Simulation summary

Task: estimate the r2SCAN molecular dynamics result for the recoil ejection of SiO from the surface of Si₀.₅Ge₀.₅(100)-2×1:H (one per dimer atom) + O (0.8 per nm²) (outward-normal kick to the whole SiO group incl. shared ligands, 3 Si-Ge and 1 O-Si bonds to the surface, Si 2.83 Å below the highest atom, 1.22 nm² cell, 0 K, one trajectory, 10.31 eV recoil).
Answer: kinetic energy of the SiO along the normal (at 87.3 fs) 1.87 eV, kinetic energy of the SiO along the normal (at 105.3 fs) 1.75 eV, kinetic energy of the SiO along the normal (at 123.3 fs) 1.63 eV, kinetic energy of the SiO along the normal (at 142.8 fs) 1.56 eV and kinetic energy of the SiO along the normal (at 162.3 fs) 1.55 eV